Computed values

1. InGaZnO4 quenched into the amorphous state at 3 K ps⁻¹, O atom (bonded to 2 Ga and 1 Zn; 2.52 Å from the defect) at an O vacancy (charge 0; the missing O was bonded to 3 Ga; nearest metals Ga at 1.7 Å, Ga at 1.9 Å, Ga at 2.4 Å, Ga at 2.8 Å and Zn at 3.3 Å): r2SCAN meta-GGA (remark: not checked against measurements; a learned potential made the glass; with the core hole its sign may differ) initial-state O 1s binding-energy shift (relative to its element's mean in the defect-free film) 0.19 eV, initial-state O 1s binding-energy shift (relative to the same atom without the defect) -0.04 eV